Calculations on 2H-tungsten ditelluride (No. 194) with HSE06 hybrid DFT yield a calculated least direct gap of 1.47 eV.

Calculations on BaTh3As4 (P63/mmc) with r2SCAN+rVV10 yield a formation energy of -1.59 eV/atom.

With linear response in r2SCAN, we obtain for Dy3 P2 Se1 (No. 164) an electron-phonon coupling λ of 0.18.

Calculations on Hf2 Mn3 Re1 (No. 194) with r2SCAN meta-GGA yield a largest atomic moment of 2.76 μB, a magnetisation of 0.00 T, a size of the spin polarisation at Fermi level of 0.00 % and a lead of parallel spins over the best other order of -119 meV per magnetic atom.

With anisotropic Eliashberg theory in r2SCAN, we obtain for FeB-type YCu (No. 62) a superconducting temperature by anisotropic Eliashberg theory in r2SCAN, with any correction for spin-orbit coupling of 0.3 K.

Calculations on a (2 0 1)-oriented Ge1 Ni1 O6 Te1 surface (No. 102) with r2SCAN+U (remark: may be polar) yield a surface energy of 1.50 J/m2.

With r2SCAN meta-GGA, we obtain for MoZn7 (Fm-3m) a calculated band gap of 0.00 eV.

Calculations on Bi3 In1 Se6 (No. 160) with derived from AMSET without the carriers' screening of phonons (r2SCAN's bands fitted to HSE06's, with spin-orbit coupling), and from the phonons' Boltzmann equation (r2SCAN+rVV10) yield a peak figure of merit with electrons at 300 K for the calculated lattice of 0.079.